compound  space group  functional  elastic shear modulus [GPa]  Young modulus [GPa]  Poisson's ratio  ρ_calc [g/cm³]  bulk modulus [GPa]  universal anisotropy
Mg3Ag4In2  P-3m1  r²SCAN  26.2  70.2  0.34  7.15  72.9  7.1